reaction of adsorbed H2 with adsorbed Cl to give adsorbed HCl and adsorbed H on Si-terminated IrSi(011) (lattice constants b < a < c)
functional: rev-vdW-DF2
remark: this method missed its lab check
ETS − EIS, with the reactants adsorbed separately as the initial state: 0.94 eV

a 3-atom Mo cluster on 4H-SiC(0001), with one H on each top Si atom, lowest form found, including any reaction with the surface
functional: GGA-PBEsol
remark: the same calculation in r2SCAN+rVV10 missed its lab check; it reacts with the surface, and a lower structure may well be missing
energy released per atom when isolated adatoms aggregate into the cluster (positive if exothermic): 1.85 eV
formation energy per metal atom (reference: bulk metal): 2.66 eV
Eb = (E_slab + n E_atom − E_cluster/slab)/n: 4.46 eV

baddeleyite (zirconium dioxide), tellurium-on-oxygen substitution (TeO), on the O site with 4 Zr neighbours at a mean 2.21 Å, net spin 1 μB at charge +5 and 0 μB at charge +4, in a metastable form at charge +5
functional: HSE
remark: it has rearranged away from the named sites; one charge is never the lowest (negative U); an unsure charge correction; such energies were too low in their lab check
vertical luminescence energy for conduction-band electron capture, initial defect charge +5: 3.37 eV

orthorhombic NbPd2 [Immm, #71]
functional: TASK
remark: not checked against measurements
ρλ along the a axis at constant λ: 6.23 ×10⁻¹⁶ Ω m²
ρλ along the b axis at constant λ: 8.21 ×10⁻¹⁶ Ω m²
product of bulk resistivity and electron mean free path for current along c, with constant mean free path: 15.0 ×10⁻¹⁶ Ω m²
direction-averaged ρ₀λ product (constant mean free path approximation): 8.59 ×10⁻¹⁶ Ω m²

alpha-gallium(III) nitride, iron-on-gallium substitution paired with a nitrogen vacancy (FeGa–VN), charge +1, spin 5/2, about Cs symmetry, nucleus: N with 1 Fe at 1.94 Å and 3 Ga at 1.95 to 1.96 Å, 1.94 Å from the atom with the most spin
functional: HSE
isotropic part of the nitrogen-14 hyperfine tensor: 4.74 MHz
¹⁴N anisotropic hyperfine constant b (A∥ = a + 2b): 0.85 MHz
CQ(¹⁴N): -0.56 MHz
quadrupolar asymmetry parameter ηQ: 0.42
Voronoi atomic spin population ρ: 0.175 electrons
atomic s spin population ρs (PAW sphere): 0.009 electrons

Ni on free-standing 1L h-BN with a V_B under +6% biaxial strain (tensile)
functional: RPBE on r²SCAN+rVV10 geometries
remark: the same calculation in r2SCAN+rVV10 missed its lab check; the top is a crossing of two electronic states
relative energy of the permeation transition state (reference: isolated atom): -7.24 eV
transition-state energy for passing through the sheet, relative to an adatom on the pristine sheet: -6.36 eV

H-transfer step from adsorbed CH3C(O)CHCHC(CC)CC to the Ru(10-11) surface, CH3C(O)CHCHC(CC)CC* → CH2C(O)CHCHC(CC)CC* + H*
functional: rev-vdW-DF2
remark: not checked against measurements
surface reaction energy ΔE, each adsorbate in its own cell: -0.51 eV

orthorhombic Ni2Si (dinickel silicide) [Pnma, #62], r2SCAN structure, axes b < a < c
functional: r²SCAN
ρλ along the a axis at constant λ: 10.6 ×10⁻¹⁶ Ω m²
ρλ along the b axis at constant λ: 11.5 ×10⁻¹⁶ Ω m²
product of bulk resistivity and electron mean free path for current along c, with constant mean free path: 12.4 ×10⁻¹⁶ Ω m²
resistivity scaling figure of merit ρλ (constant-λ approximation, from orientation-averaged σ): 11.5 ×10⁻¹⁶ Ω m²

tetragonal ordered Ge0.25Si0.75 [P-4m2, #115], bismuth-on-silicon substitution (BiSi), an ordered alloy, on the 2g site with 2 Si + 2 Ge neighbours at a mean 2.38 Å
functional: r²SCAN with HSE06 band edges
remark: a further charge may be stable; this method missed its lab check
highest stable defect charge state: 1 e
minimum stable charge q_min: 0.00 e

cubic Nb (niobium metal) [Im-3m, #229], substitutional scandium (ScNb)
functional: r²SCAN
ΔV_rel, 216-site supercell: 4.0 Å^3
nearest defect atom–Nb distance: 2.94 Å
QTAIM charge of the Sc defect atom: 1.30 e

adsorbed MoOI on Mo(110)
functional: r²SCAN+rVV10//rev-vdW-DF2
remark: the same calculation in rev-vdW-DF2 missed its lab check on binding energies
Gibbs adsorption energy within the harmonic approximation at 200 °C and 10 Pa: -5.12 eV
Gibbs adsorption energy within the harmonic approximation at 300 °C and 10 Pa: -4.82 eV
Gibbs adsorption energy within the harmonic approximation at 400 °C and 10 Pa: -4.52 eV

the gas-phase reaction NbF5(NCMe) → NbF5 + MeCN, NCMe: acetonitrile
functional: ωB97M-V//PBE0-D3(BJ)
remark: not checked against measurements
BDE at 298 K: 80.6 kJ mol⁻¹
ΔG (298 K, 1 bar): 38 kJ mol⁻¹
ΔG (500 K, 1 bar): 6 kJ mol⁻¹
ΔG (700 K, 1 bar): -24 kJ mol⁻¹